Task: estimate the PBEsol result for a Fe atom occupying an In lattice site (Fe_In) (site 1 of 8) in ordered InP0.5As0.5 (#8) (1 in 16) (remark: doubtful: it relaxed to a cell whose proportions differ from the given one's by over 8%).
Answer: total spin moment per cell 3.843 μB and max. atomic spin moment m_s 2.853 μB

Task: estimate the HSE12 result for Mg2HgSe3 (Cc) (remark: doubtful).
Answer: directionally averaged hole effective mass (harmonic mean) 0.443 m_0

Q: What does r2SCAN give for the (0001) surface plane of Ti2W3 (#166) (13.7 Å film)?
A: The γ_surf is 2.81 J/m².

Task: estimate the r2SCAN result for a neutral F vacancy defect (Vac_F) (site 3 of 3) in BaCuCoF6 (#5) (27-atom cell).
Answer: total spin moment per cell 11 μB and max. atomic spin moment m_s 2.709 μB

Q: What does r2SCAN give for the (100) surface plane of Ba2MgP2 (#36) (8.9 Å film)?
A: The γ_surf is 0.85 J/m².

Q: What does PBEsol give for a neutral N vacancy defect (Va_N) (site 3 of 3) in Ta3V2N5 (#187) (40-atom cell, from the pure elements)?
A: The energy of formation is 4.78 eV.

Q: What does HSE06 give for a (100)-oriented film of BaTiNiAs2 (about 12 Å thick, with Hf for the outermost Ti) (remark: doubtful)?
A: The CBM depth below vacuum is 3.45 eV.

Q: What does r2SCAN give for Al substituting for Sn (4-fold site) in Pt2AgSn4 (R-3m) (1 in 16)?
A: The lattice parameter a is 4.382 Å, the cell length c is 27.66 Å, the average of the 4 shortest interatomic distances from the doping site is 2.623 Å and the change in average atomic volume is -1.524 %.